Simulation summary

Formula & Symmetry & Case & expt. & Theory & Remark & Result \\
\hline
C1 Hf2 Si1 & P6$_{3}$/mmc & (11-20) face, 8.1-Å-thick slab & - & DFT (r2SCAN) & - & specific surface energy 2.27 J m-2 \\
SrCaY4O8 & Amm2 & - & - & DFT (PBEsol) & doubtful & hole effective mass (harmonic mean over directions) 1.353 m0 \\
ZnS & Cm & - & ZnS (phase not stated): electron mass = 0.28 m_e (at Γ) & DFT (r2SCAN) & - & electron band mass 0.20 m0 \\
Ga2 In1 P2 Sb1 & Cm & neutral vacant P site ($\mathrm{Va_{P}}$) (next to 2 Ga and 2 In), 36-atom supercell, referenced to the pure elements & - & TM & doubtful: it includes the strain energy of another functional's geometry & defect formation energy 2.53 eV \\
Au1 Cd1 Cs1 Se2 & C2/m & neutral vacant Cs site ($\mathrm{Va_{Cs}}$), 30-atom host supercell & - & hybrid DFT (HSE06) & - & calculated largest E$_{g}$ near the Fermi energy 2.748 eV; calculated E$_{LUMO}$ − E$_{HOMO}$ 0.000 eV \\
C1 O8 Si3 & C2 & - & - & SevenNet-0 (machine-learned potential) & - & VRH shear modulus G 24.39 GPa; VRH Young's modulus 64.02 GPa; frequency of the highest optical mode at Γ in the computed cell 1171 cm^-1; formation energy referenced to the P1 phases of SiO$_{2}$ and CO$_{2}$ 32.29 meV atom⁻¹; Poisson's ratio (Voigt–Reuss–Hill average) 0.312; polycrystalline P-wave velocity 6.474 km/s \\
As2 Ba1 Li2 & I4/mmm & - & - & DFT (PBEsol) & - & cell parameter a 4.511 Å; unit cell dimension c 10.62 Å; ρ$_{calc}$ 4.628 g cm⁻³; mean nearest-neighbour distance 2.757 Å; mean interatomic distance between arsenic and its 5 nearest neighbouring atoms 2.625 Å \\
Mg1 Sn2 Y1 & I-42m & neutral Mg interstitial ($\mathrm{Mg_{i}}$), 32-atom host supercell & - & DFT (r2SCAN) & - & maximum displacement of a host atom from its unrelaxed position 0.511 Å \\
B2 Co3 Zr1 & P6/mmm & - & - & OFR2 & - & N(E) within ~0.4 eV of E$_{F}$ 0.529 states/eV per atom \\
Bi1 In1 O3 & R3c & - & - & DFT (PBEsol) & - & ΔE$_{f}$ -1.47 eV per atom \\
Co2 Ni2 Pd1 & I4/mmm & - & - & hybrid DFT (HSE06) & - & calculated energy band gap 0.00 eV \\
Ag1 Au4 Ba2 Zn3 & C222 & Al at the Zn position ($\mathrm{Al_{Zn}}$) (4-fold site), substituted fraction x = 1/9 & - & DFT (r2SCAN) & - & N(E) within ~0.4 eV of E$_{F}$ 0.414 states/eV per atom \\
BeO & P42/mnm & Rh substituting for Be, 1 in 16 & - & DFT (r2SCAN) & - & substitutional energy 8.74 eV \\
BaSr3Zn8Al2Sn6 & Fmm2 & - & - & DFT (LDA) & doubtful: it includes the strain energy of another functional's geometry & formation energy referenced to the P-4m2 phases of Ba$_{2}$Zn$_{4}$AlSn$_{3}$ and Sr$_{2}$Zn$_{4}$AlSn$_{3}$ 2.428 meV atom⁻¹ \\
Fe1 Pd6 W1 & P4/mmm & neutral vacant Pd site ($\mathrm{Va_{Pd}}$) (next to 4 Fe and 8 Pd), 32-atom host supercell & - & vdW-DF2 & - & N(E) within ~0.4 eV of E$_{F}$ 0.852 states/eV per atom; spin polarization near the Fermi level -37.88 %; total spin magnetic moment of the cell 15.98 μ_B; largest atomic spin magnetic moment 3.121 μ_B \\
La2Pd2Bi & P4/mbm & neutral Bi-on-Pd antisite, 30-atom cell & - & DFT (r2SCAN) & - & N(E) within ~0.4 eV of E$_{F}$ 0.539 states/eV per atom \\
As1 Ga4 In3 Sb6 & Cm & - & - & CAM-B3LYP & - & calculated largest E$_{g}$ near the Fermi energy 1.031 eV; calculated E$_{LUMO}$ − E$_{HOMO}$ 1.031 eV \\
Mo5 Si3 & C2/c & Mg at the Mo position ($\mathrm{Mg_{Mo}}$) (15-fold site), substituted fraction x = 1/20 & - & DFT (r2SCAN) & - & cell parameter a 10.82 Å; lattice constant b 9.650 Å; unit cell dimension c 4.917 Å; mean distance between the dopant and its 15 nearest neighbours 2.893 Å; ΔV/V (per-atom volumes) 0.591 % \\
Mg1 Pt2 Sr1 Zn1 & I-4m2 & Y at the Sr position ($\mathrm{Y_{Sr}}$), substituted fraction x = 1/5 & - & MS-B86bl & - & N(E) within ~0.4 eV of E$_{F}$ 0.375 states/eV per atom \\
Se2 Y3 & P-3m1 & S at the Se position ($\mathrm{S_{Se}}$), substituted fraction x = 1/14 & - & SevenNet-0 (machine-learned potential) & - & substitutional energy -0.43 eV \\
Ba1 Bi2 & I4$_{1}$/amd & - & - & rev-vdW-DF2 & - & N(E) within ~0.4 eV of E$_{F}$ 0.527 states/eV per atom \\
Mg2 Zn1 Zr2 & - & (001) thin film, slab thickness of about 10 Å, indexed in the ordered cell, Mg atoms nearest the surface replaced with In & - & DFT (PBEsol) & - & N(E) within ~0.2 eV of E$_{F}$ 1.126 states/eV per atom \\
TiCoPdGa & I-4m2 & neutral Co-on-Pd antisite, 32-atom cell, from the pure elements & - & MACE-MPA-0 (machine-learned potential) & - & defect formation energy 0.30 eV \\
Mg2HfGa5 & I4/mmm & (100) surface, 4.0 Å film & - & DFT (r2SCAN) & - & calculated energy band gap 0.00 eV \\